DFT results

At the vdW-DF3-opt2 level, HfZn3Ga3 (R-3m) (remark: doubtful: it includes the strain energy of another functional's geometry) shows a formation energy of -0.2 eV per atom. At the r2SCAN level, Sc4HfAl2 (R-3m) shows a formation energy of -0.3 eV per atom.